First-principles data

| formula | symmetry | method | magnetic moment [Bohr magnetons per atom] |
|---|---|---|---|
| orthorhombic Cu2SiSe2S | Cmc2_1 | r2SCAN+rVV10 | 0.0 |
| orthorhombic Y6Ag5Tl | Cmmm | r2SCAN meta-GGA | 0.0 |
| tetragonal Y4ZrRh5 | P4/mmm | r2SCAN meta-GGA | 0.0 |
| LaAg3Sn2 | C2/m | r2SCAN+rVV10 | 0.0 |